Relaxed structures from a DFT study of the reaction Al(CH3)3* → Al(CH3)2* + CH3* on Al-terminated γ-TiAl(110) precovered with 4.4 N(CH3)2 per nm²

They can include metastable forms and reference structures, such as a clean host or a free molecule. Learned potentials proposed many of the starting structures, and made any amorphous part.

A slab (Al48C12H36N6Ti36), relaxed in rev-vdW-DF2 with the first 48 atoms held:
138
Lattice="12.1905 0 0 -4.0635 11.2331 0 0 0 27.5" pbc="T T F"
Al 0 1.404 6
Al 4.064 1.404 6
Al 8.127 1.404 6
Al 0 4.212 6
Al 4.064 4.212 6
Al 8.127 4.212 6
Al 0 7.021 6
Al 4.064 7.021 6
Al 8.127 7.021 6
Al 0 9.829 6
Al 4.064 9.829 6
Al 8.127 9.829 6
Ti 2.032 0 7.404
Ti 6.095 0 7.404
Ti 10.159 0 7.404
Ti 2.032 2.808 7.404
Ti 6.095 2.808 7.404
Ti 10.159 2.808 7.404
Ti -2.032 5.617 7.404
Ti 2.032 5.617 7.404
Ti 6.095 5.617 7.404
Ti -2.032 8.425 7.404
Ti 2.032 8.425 7.404
Ti 6.095 8.425 7.404
Al 0 1.404 8.808
Al 4.064 1.404 8.808
Al 8.127 1.404 8.808
Al 0 4.212 8.808
Al 4.064 4.212 8.808
Al 8.127 4.212 8.808
Al 0 7.021 8.808
Al 4.064 7.021 8.808
Al 8.127 7.021 8.808
Al 0 9.829 8.808
Al 4.064 9.829 8.808
Al 8.127 9.829 8.808
Ti 2.032 0 10.212
Ti 6.095 0 10.212
Ti 10.159 0 10.212
Ti 2.032 2.808 10.212
Ti 6.095 2.808 10.212
Ti 10.159 2.808 10.212
Ti -2.032 5.617 10.212
Ti 2.032 5.617 10.212
Ti 6.095 5.617 10.212
Ti -2.032 8.425 10.212
Ti 2.032 8.425 10.212
Ti 6.095 8.425 10.212
Al 0 1.428 11.594
Al 4.032 1.376 11.622
Al 0.027 4.245 11.623
Al 4.048 4.221 11.637
Al -0.01 7.013 11.631
Al 4.08 7.038 11.637
Al 8.138 6.977 11.623
Al 4.087 9.824 11.645
Al 8.125 9.826 11.561
Al -0.018 9.851 11.631
Al 8.143 1.424 11.65
Al 8.111 4.173 11.652
Ti 6.21 8.405 12.944
Ti 1.892 0.025 12.956
Ti 6.184 0.011 12.983
Ti 10.193 0.014 13.032
Ti 5.934 2.776 13
Ti 10.294 2.823 12.996
Ti -2.056 8.424 13
Ti 1.961 8.434 12.976
Ti 2.033 2.815 13.077
Ti 2.106 5.65 13.071
Ti 6.097 5.593 13.08
Ti 10.108 5.57 13.06
Al 8.117 9.823 14.244
Al 0.059 4.266 14.341
Al -0.037 7.019 14.343
Al 3.974 1.339 14.448
Al 8.185 1.386 14.439
Al 8.002 4.169 14.445
Al 4.183 7.075 14.444
Al -0.02 9.803 14.403
Al 4.082 9.848 14.433
Al 8.086 6.999 14.649
Al 0.019 1.41 14.724
Al 4.1 4.224 14.69
N 8.121 2.789 15.893
N 4.115 8.468 15.915
N -0.087 11.142 15.908
H 10.214 3.045 16.085
H 2.002 8.439 16.151
H -2.187 10.969 16.154
H 6.037 2.595 16.282
H 6.22 8.549 16.257
H -2.353 8.639 16.267
H 2.009 11.186 16.258
N 3.998 4.267 16.537
N 8.479 7.061 16.46
N -0.098 1.301 16.58
H 7.502 10.491 16.622
H 2.668 2.654 16.668
C 9.342 2.849 16.717
C 6.989 2.628 16.826
H 5.243 5.931 16.797
C 2.909 8.377 16.767
C 5.28 8.642 16.816
C -1.284 11.027 16.768
C 1.068 11.15 16.825
H 0.379 3.316 16.996
H 7.332 5.392 16.99
C -2.74 7.956 17.034
H 9.494 1.89 17.242
C 11.714 0.113 17.302
C 3.234 3.335 17.32
H 2.889 7.423 17.319
H 5.242 9.638 17.292
H 2.694 0.664 17.438
H 7.118 1.7 17.409
C 4.651 5.22 17.391
H -1.204 10.125 17.397
H 5.076 0.787 17.499
C 0.125 2.378 17.516
H 6.96 3.463 17.544
H 9.256 3.649 17.471
C 7.967 6.156 17.456
H -1.869 7.404 17.455
H 2.908 9.197 17.504
H 1.053 10.243 17.452
H 5.269 7.886 17.617
H 10.762 0.246 17.863
H 9.02 8.562 17.862
H 3.881 2.728 17.995
H 2.507 3.858 17.974
H 8.787 5.647 18.004
H 3.922 5.789 18.007
H -0.767 2.57 18.148
H 5.338 4.73 18.114
H -3.772 11.054 18.053
H 0.951 2.145 18.218
H 7.356 6.68 18.224
